At the DFT (PBEsol) level, the (100) surface plane of Cs2HfCl4Br2 (space group No. 12) (slab thickness = 6.4 Å) shows a computed direct band gap of 3.728 eV.
According to optB88-vdW, the (010) surface plane of Ca3PdNi (space group No. 11) (slab thickness = 6.2 Å) has an E_surf of 1.01 J/m2.
At the MS-B86bl level, VH4O2I2 (space group C2/m) shows a net spin moment of 0.33 μB/atom.
According to DFT (PBEsol), the (110) surface plane of iron monoaluminide (space group No. 74) (slab thickness = 9.6 Å) has a net spin moment of 0.87 μB/atom.
At the PET-OMat-S (machine-learned potential) level, ordered Hf0.25Zr0.75TiPd (space group No. 107) shows a formation energy from the elements of -0.46 eV/atom.
According to r2SCAN meta-GGA, Mn2Hf2ZrS8 (space group No. 5) has a formation energy from the elements of -1.57 eV/atom.
At the rev-vdW-DF2 level, CuSbSeTe (space group No. 12) shows a volume per atom of 25.9 Å^3/atom.
At the r2SCAN+D3(BJ)-ATM level, the (110) surface plane of La3AgO6 (space group No. 10) (slab thickness = 6.4 Å) shows an ionization potential (IP) of 5.53 eV.
According to HSE06 hybrid DFT, the (10-10) surface of Sr2Mg6Zn3 (space group P-62m) (14.7 Å film) (remark: doubtful: it includes the strain energy of another functional's geometry) has an E_surf of 0.65 J/m2.
At the r2SCAN meta-GGA level, the (100) surface plane of BaCrS2 (space group No. 129) (slab thickness = 9.1 Å) shows a vacuum work function of 3.37 eV.
According to r2SCAN+rVV10, a substitutional Fe impurity at the Ni site in RhNiCu2Al4 (space group No. 5) (1-in-4 replacement) has a substitution energy E_sub of 0.80 eV.
According to r2SCAN meta-GGA, YAlN2 (space group No. 33) has a me* of 0.83 m_0.